cubic Cu3N, +2.25% biaxial strain in the (001) plane by hybrid DFT (HSE06) => lowest zone-centre optic mode frequency (negative when imaginary) 103.2 cm⁻¹
AuCuGa2Se4 (I-42m) by r2SCAN+SOC => computed energy band gap 0.00 eV